PBE run on NaSb [P21/c] finished: shortest distance from Na to another atom = 3.248 Å
PBEsol run on monoclinic sodium hydroxide finished: shortest distance from Na to another atom = 2.314 Å